Relaxed structures from a DFT study of the gas-phase ligand exchange Hf(N(CH3)2)4 + Zn(C2H5)2 → Hf(N(CH3)2)3(C2H5) + Zn(N(CH3)2)(C2H5)

They can include metastable forms and fragments. Learned potentials proposed many of the starting structures.

The reactants' complex (12 C, 34 H, 1 Hf, 4 N and 1 Zn atoms, singlet), relaxed in ωB97X-D3(BJ):
52
pbc="F F F"
Hf -0.302 0.932 -0.013
C 0.214 2.351 2.802
H -0.125 1.375 3.181
H 1.218 2.537 3.233
H -0.469 3.123 3.21
N 0.234 2.37 1.355
C 0.638 3.662 0.832
H 1.648 3.949 1.185
H -0.061 4.47 1.126
H 0.67 3.649 -0.271
C -0.685 2.658 -2.555
H -1.046 2.31 -3.544
H -0.873 3.75 -2.502
H 0.407 2.509 -2.535
N -1.317 1.945 -1.467
C -2.755 2.121 -1.44
H -3.195 1.593 -0.577
H -3.039 3.188 -1.355
H -3.239 1.721 -2.354
C 2.603 0.297 -0.987
H 3.202 -0.626 -1.108
H 2.783 0.681 0.028
H 2.994 1.04 -1.709
N 1.183 0.05 -1.198
C 0.916 -0.407 -2.555
H -0.162 -0.564 -2.705
H 1.424 -1.366 -2.766
H 1.256 0.331 -3.306
C -2.416 -1.241 -0.611
H -2.076 -0.931 -1.61
H -2.365 -2.343 -0.568
H -3.477 -0.942 -0.51
N -1.593 -0.626 0.423
C -2.035 -0.994 1.758
H -1.467 -0.445 2.524
H -1.895 -2.074 1.957
H -3.107 -0.761 1.902
Zn 0.635 -1.743 0.246
C 0.38 -3.393 -0.813
H 1.354 -3.709 -1.231
H -0.25 -3.169 -1.694
C -0.235 -4.56 -0.026
H 0.394 -4.846 0.835
H -1.226 -4.3 0.387
H -0.375 -5.471 -0.637
C 1.354 -0.875 1.924
H 0.696 -1.124 2.775
H 1.444 0.226 1.948
C 2.753 -1.459 2.202
H 2.721 -2.559 2.28
H 3.197 -1.082 3.141
H 3.468 -1.226 1.395
